Computed values

Q: What does mBEEF give for Y2Fe2CSi2 [C2/m]?
A: The density of states within about 0.2 eV of the Fermi level is 0.431 states/eV per atom.

Task: estimate the HSE12s+SOC result for Ti2NbSi2 [P4/mbm] (-3% uniaxial deformation along [110]).
Answer: density of states within about 0.2 eV of the Fermi level 0.349 states/eV per atom, energy relative to the unstrained cell 12.86 meV/atom and uniaxial stress, positive in tension -9.267 GPa

Q: What does PBEsol give for PrIrSi [P4/nmm]?
A: The density of states within about 0.2 eV of the Fermi level is 1.889 states/eV per atom, the spin polarisation near the Fermi level is 87.99 %, the largest spin moment on one atom is 1.958 μB, the shear modulus (Hill average) is 53.59 GPa, the Young's modulus (Hill average) is 136.0 GPa and the elastic constant C11 is 215.6 GPa.

Q: What does AM05 give for Pd5Ni [P4/mmm]?
A: The density of states within about 0.2 eV of the Fermi level is 1.799 states/eV per atom, the spin polarisation near the Fermi level is -33.79 % and the largest spin moment on one atom is 0.865 μB.

Q: What does r²SCAN+SOC give for HfNb5Pd2 [Immm]?
A: The density of states within about 0.2 eV of the Fermi level is 1.008 states/eV per atom.

Task: estimate the r²SCAN result for ordered In0.5Ga0.5Se [R-3m].
Answer: density of states within about 0.2 eV of the Fermi level 0.201 states/eV per atom and mean Fermi velocity 5.728 10⁵ m/s

Task: estimate the PBEsol result for V4Pt [C2/m].
Answer: density of states within about 0.2 eV of the Fermi level 1.070 states/eV per atom, shear modulus (Hill average) 78.39 GPa, Young's modulus (Hill average) 211.0 GPa, Poisson's ratio (Hill average) 0.346, longitudinal speed of sound in a polycrystal 5.766 km/s and transverse speed of sound in a polycrystal 2.801 km/s

Q: What does LDA give for VMo5 [Cmmm]?
A: The density of states within about 0.2 eV of the Fermi level is 0.551 states/eV per atom.

Q: What does LDA give for Mo2N [P-31m]?
A: The density of states within about 0.2 eV of the Fermi level is 0.658 states/eV per atom.

Q: What does r²SCAN give for MnFe2Pt [I4/mmm] (remark: not the ground state)?
A: The density of states within about 0.2 eV of the Fermi level is 0.704 states/eV per atom, the mean Fermi velocity is 4.095 10⁵ m/s, the spin polarisation near the Fermi level is -51.21 %, the elastic constant C11 is 161.3 GPa, the elastic constant C12 is 199.0 GPa and the elastic constant C13 is 120.9 GPa.

Q: What does MS0 give for Al2C [P-3m1] (lattice fixed to that of Al2B)?
A: The density of states within about 0.2 eV of the Fermi level is 0.360 states/eV per atom.

Q: What does MS-PBEl give for aluminum monotelluride [Fm-3m] (+1.5% uniaxial deformation along [001])?
A: The density of states within about 0.2 eV of the Fermi level is 0.430 states/eV per atom, the mean Fermi velocity is 10.06 10⁵ m/s, the energy relative to the unstrained cell is 1.485 meV/atom and the uniaxial stress, positive in tension is 1.399 GPa.